With PBEsol, we obtain for a single Sb adatom on bare TiC(100) (unreacted with the surface) (remark: the same calculation in r2SCAN+rVV10 missed its lab check) an adatom binding energy Eb, free-atom reference (positive = bound) of 3.04 eV. Calculations on an O atom (bonded to 2 In and 2 Ga at 1.87 to 2.36 Å) in In-Ga-O in the amorphous phase (In:Ga at. ratio 1:2) (pristine, quenched model 6) with HSE06 on r2SCAN geometries (remark: such values missed their lab check; a learned potential made the glass) yield an electric quadrupole coupling constant C_Q of the O-17 nucleus of -2.59 MHz. With harmonic transition-state theory on r2SCAN+rVV10//rev-vdW-DF2, we obtain for CHCCHCHCHC* → CHCHCHC* + CHC* on the Ni/Si-terminated NiSi(010) surface (b < a < c) (remark: the same calculation in rev-vdW-DF2 missed its lab check on barriers; the surface itself rearranges; a much lower path may exist) a base-10 logarithm of the forward reaction rate constant in s⁻¹ at 200 °C of -9.3, a base-10 logarithm of the forward reaction rate constant in s⁻¹ at 300 °C of -5.3, a base-10 logarithm of the forward reaction rate constant in s⁻¹ at 400 °C of -2.5 and a log10 of the backward rate constant in site⁻¹ s⁻¹ at 300 °C and unit coverages of -1.2. With LDA, we obtain for polar orthorhombic (Pca21) Hf0.5Zr0.5O2 with Sr on 6.25% of the cation sites and compensating vacancies on 3.12% of the O sites ((111) film, in-plane biaxial strain 0%, a single quasi-random Hf15Zr15Sr2O62 configuration, best (lowest) unconstrained path found for reversing P in 32 f.u.) (remark: not checked against measurements) a transition-state energy for polarization switching, relative to the initial polar state of 24.5 meV per formula unit. With r2SCAN + Landauer transport, we obtain for Ni at the Σ = 5 (210)[001] symmetric tilt grain boundary in bcc Mo (substituted for Mo, areal solute concentration 1.13 atoms/nm²) (remark: this method missed its lab check on pure metals' clean boundaries; may not be converged) a solute-induced increase in specific grain boundary resistance of -0.038 fΩ m², a RA product of 0.908 fΩ m², an electron reflection coefficient R (mean) of 52.4 % and a Landauer G/A of 0.5769 ×10¹⁵ S/m². With rev-vdW-DF2, we obtain for Al(N(CH3)2)2I adsorbed on Al/Cu-terminated θ-CuAl2(101) (remark: this method missed its lab check) an adsorption energy, with more negative values meaning stronger binding of -2.51 eV and a ΔEf (vs. Al(s), CH4(g), NH3(g), HI(g), H2(g)) of -0.22 eV. With ωB97M-V/C-PCM//B3LYP-D4, we obtain for the aqueous cleavage of the Sn-O bond of Sn(CH3)2(OH)-OSn(OH)2CH3 (a cluster model of a tin-oxo resist) by acid hydrolysis with H3O⁺ (hydrolysis reaction, 3 additional explicit waters, etchant concentration 1 mol/L) (remark: this method missed its lab check; rough, as its top isn't a saddle; the metal has fewer neighbors than in many solids, so may react far more easily than its film; the metal may hold too few waters; ωB97M-V's barriers on metals are below measured ones; forms with a further bridge, which can be much lower, were left out) a largest free energy barrier at 25 °C measured from the reactants or any preceding minimum of 40.7 kJ mol⁻¹ and a common logarithm of the transition-state theory (TST) rate per bond per second in 1 molar etchant at 25 °C of 5.7. With binary-encounter-Bethe (BEB) theory on G0W0 levels//ωB97X-D3(BJ), we obtain for gaseous CF3I (name: trifluoroiodomethane) (remark: not checked against measurements) an electron energy at the ionization cross section maximum of 86 eV.